DFT results

Ta3MoFe2 [P4/mmm, no. 123] | DFT-r2SCAN | plasma frequency: 3.52 eV | rms Fermi velocity: 3.41 ×10⁵ m/s | resistivity times mean free path: 15.1 ×10⁻¹⁶ Ω m² | lowest plasma frequency: 2.40 eV | highest plasma frequency: 3.97 eV | resistivity times mean free path along best axis: 11.6 ×10⁻¹⁶ Ω m²
Cs3Pb2NpS6 [C2/m, no. 12] | r²SCAN+rVV10 | electrons per atom (filled shells, Cs 5p): 6.0 | band centre from the valence band top (filled shells, Cs 5p): -8.47 eV | electrons per atom (filled shells, Pb 6s): 1.9 | band centre from the valence band top (filled shells, Pb 6s): -6.54 eV | electrons per atom (filled shells, Pb 6p): 1.5 | electrons per atom (filled shells, Np 6d): 2.5